Formula	Space group	System	Method	Remark	Result
surface reaction Ni(CH₃)Cl* + H* → NiCl* + CH₄* on the Al-terminated Ni₂Al₃(101̄1) surface	-	-	rev-vdW-DF2	this method puts whole depositions too far uphill	reaction energy (each species adsorbed separately) 0.11 eV
RuSi	No. 221	In impurity, chemical-potential range limited by precipitation of the pure elements or by vacancies forming spontaneously, without other compounds as competing phases	optB86b-vdW on r2SCAN geometries	the same calculation in r2SCAN missed its lab check; may not be converged with the cell's size; this route is in doubt	equilibrium activation energy of diffusion by Ru vacancies, from its most stable site (Ru-rich) 7.40 eV; equilibrium activation energy of diffusion by Ru vacancies, from its most stable site (Si-rich) 5.59 eV
polar orthorhombic (Pca21) ZrO2 with Ta on 6.25% of the cation sites and N on 3.12% of the anion sites	-	stress-free, one quasi-random Zr30Ta2O62N2 cell, uniform polarization reversal with the polar and spacer layers swapping roles	r2SCAN+rVV10	-	mean travel of the anions relative to the cations 0.570 Å; effective charge of an anion over its travel -2.00 e
amorphous silicon oxycarbide with 9% C and no H (modelled as Si42C10O64)	-	reaction Si-C + H2S → Si-SH + H-C of one molecule with one Si-C bond, at one 2.05 Å bond picked for a low transition state, with the attacked Si bonded to 2 O and 2 C, and the leaving C to 4 Si at angles of 100°, 101° and 113° to the bond, with the molecule beside it, before it reacts	r2SCAN+rVV10	the glass is a bond-switching model	distance from the attacked Si to the leaving C 2.05 Å; distance from the attacked Si to the molecule's S 4.38 Å; distance from the molecule's S to the transferred H 1.34 Å; distance from the leaving C to the transferred H 5.59 Å
Al₃GaP₄	No. 215	interstitial nickel atom (Niᵢ), ordered alloy, elemental reference states for all atomic chemical potentials	rev-vdW-DF2 with HSE06 band edges	a lower state may be missing; not checked against measurements	formation energy with Fermi level in mid gap 0.96 eV; most stable charge with Fermi level in mid gap 0.00 e
bare (010) surface of NiSi (space group Pnma, b < a and b < c)	-	C atom (bonded to 3 F and C; one of 2 alike) of intact adsorbed hexafluoroacetylacetone (enol), at a coverage of 0.89/nm²	PBEsol ΔSCF on r2SCAN+rVV10 geometries	not checked against measurements; the thin slab distorts; the surface is metastable, as it has a lower form	core-level C 1s binding-energy shift (relative to C bonded to 3 F and C in gaseous Hhfac, a mean over 2 such atoms, after adding the adsorbate-free surface's work function) -2.35 eV
amorphous In-Ga-O with In:Ga = 2:1	-	In atom (bonded to 6 O at 2.12 to 2.29 Å), pristine structure from quench run 7	LAK on r2SCAN geometries	such values missed their lab check, which had only other elements; a learned potential made the glass	quadrupole coupling C_Q of ¹¹⁵In 137 MHz
Ru	No. 194	randomly distributed substitutional Cl on Ru sites, defect-to-lattice-site ratio 3.1:100, frozen ions, orientationally averaged	LDA + Kubo-Greenwood on PBEsol geometries	-	residual resistivity 27.3 μΩ cm; residual resistivity per defect concentration 8.7 μΩ cm per % of sites
antipolar orthorhombic ZrO₂ (space group Pbca) in which aluminum and silicon substitute for 6.25% and 3.12% of the cations, respectively, and 1.56% of the oxygen sites are left empty to compensate	-	fully relaxed Zr₂₉Al₂SiO₆₃ supercell, one special quasi-random structure	DFT (r2SCAN)	not checked against measurements	shortest edge of the pseudocubic cell 5.042 Å; middle edge of the pseudocubic cell 5.081 Å; longest edge of the pseudocubic cell 5.209 Å
pristine Mo(110) after an uptake of 4.8 F atoms nm⁻²	-	recoil ejection of MoF2 from the surface, kick along the outward normal to the group MoF2 as a whole with ligands that it shared with its neighbours, which has 10 Mo-Mo and 4 F-Mo bonds to the surface and whose Mo lies 1.37 Å below the highest atom, 0.84 nm² cell at 0 K	r2SCAN molecular dynamics	this method missed its lab check on differences between elements' cohesive energies; the threshold for a recoil of one of its atoms alone could be quite different	threshold recoil energy 9.52 eV; ratio of the threshold recoil energy to the frozen-atom removal energy 0.89
hydroxylated anatase TiO₂(001) slab with 4.7 terminally bound OH per nm² of surface	-	O atom (bonded to H and O, and to Ti of the surface) of intact adsorbed H2O2, at a coverage of 0.78/nm²	PBEsol ΔSCF on r2SCAN+rVV10 geometries	the real surface's full reconstruction is left out; less sure, as electrons probably drifted into a level that the hole pulls down	core-level O 1s binding energy (from the vacuum level of the adsorbate-free surface, calibrated to one measured line) 540.19 eV; core-level O 1s binding-energy shift (relative to the substrate's own line) 4.50 eV
gas-phase dissociation Mg(tBu)2 → Mg(tBu) + tBu	-	-	PBE0-D3(BJ)//ωB97X-D3(BJ)	not checked against measurements	bond dissociation energy at 0 K 1.69 eV
Y₂O₃ glass	-	one Ar atom, lowest-energy site in one cell, centered 1.41 Å from the nearest atom of the pristine glass, shortest contact Ar–Y 2.78 Å	r2SCAN on r2SCAN+rVV10 geometries	not checked against measurements; a learned potential made the glass; bonds of the glass change	solution energy (from the free gas, negative if bound) 1.58 eV
prereaction complex for the ligand exchange SiH₂(CH₃)₂(g) + AlH₃(g) → SiH₃CH₃(g) + AlH₂(CH₃)(g)	-	spin multiplicity 1	ωB97X-D3(BJ)	-	entropy at 298 K and 1 bar relative to the separated reactants -120.7 J/(mol K); Si-Al distance (additional bond between the two reactants) 3.03 Å; Si-Al Mayer bond order (additional bond between the two reactants) 0.16; H-Al distance (additional bond between the two reactants) 1.88 Å; H-Al Mayer bond order (additional bond between the two reactants) 0.22; total Hirshfeld charge on the first reactant's atoms 0.18 e
the aqueous cleavage of the Si-O bond of Si(OSi(OH)3)2(OH)-OSi(OH)3 (a cluster model of SiO2) by water (helped by H3PO4)	-	3 further explicit waters, etchant at 1 mol/L, associative path	ωB97M-V/C-PCM//B3LYP-D4	this method missed its lab check; in ωB97M-V/SMD it lies below a neighboring minimum, so is no barrier from that side	Gibbs energy of the second transition state relative to the separated reactants (H transfer, 25 °C) 63.3 kJ/mol
2H-AlN	-	scandium–vacancy defect pair (Sc_Al–Vac_Al), charge 0, spin 3/2, about Cs symmetry, nucleus: Al with 4 N at 1.87 to 1.89 Å, 1.87 Å from the atom with the most spin, mean of 2 alike, the higher in isotropic coupling's size of 2 such	PBEsol on HSE06 geometries	-	net spin on the atom (in its Voronoi cell) 0.001 electrons